Simulation summary

Compound, Case, Method, Remark, "EB(N 1s) (adsorbate-free surface E_vac = 0, calibrated to one experimental line) [eV]", ΔEB(N 1s) relative to the substrate line [eV]
"amorphous Si3N4 (F: 4.3 nm⁻², NH: 4.3 nm⁻²)", "N atom (bonded to H and 2 C, and to Si of the surface; donating an H bond to N) of intact adsorbed HNMe2, coverage 0.86 per nm²", HSE06 ΔSCF on r²SCAN+rVV10 geometries, "its lab check passed, but had no case like this; one small patch, and a learned potential made the glass; the surface is metastable, as it has a lower form", 405.72, 2.81